ZrNbC [P-62m] / DFT (r2SCAN) / density 7.668 g/cm³ / mean nearest-neighbour distance 2.484 Å / a 6.531 Å / lattice parameter c 3.450 Å / average of the 12 shortest interatomic distances from the Nb site 2.719 Å
BeCuP [F-43m] / hybrid DFT (HSE06) / density 4.497 g/cm³ / mean nearest-neighbour distance 2.316 Å / a 5.347 Å / average of the 4 shortest interatomic distances from the Be site 2.316 Å